Calculated properties

formula, space group, theory, R at λ = 450 nm [%], R at λ = 550 nm [%], R at λ = 633 nm [%], R at λ = 650 nm [%]
Y2FePtC, P4/mmm, r2SCAN, 45, 47, 49, 49
Sr4GaBi4, No. 137, r²SCAN+rVV10, 37, 36, 33, 32